Calculated properties

According to HSE06 hybrid DFT, a strontium-on-aluminum substitution in 2H-AlN (charge +1, spin 1, about Cs symmetry, nucleus: Al with 4 N at 1.85 to 1.90 Å, 1.9 Å from the atom with the most spin, mean of 4 alike) (remark: the isotropic part lacks core polarization) has a smallest-magnitude principal value of the ²⁷Al hyperfine tensor of -12.4 MHz, a principal ²⁷Al hyperfine coupling of second-largest magnitude of -13.5 MHz and a ²⁷Al principal hyperfine constant Aii (largest in magnitude) of -13.7 MHz.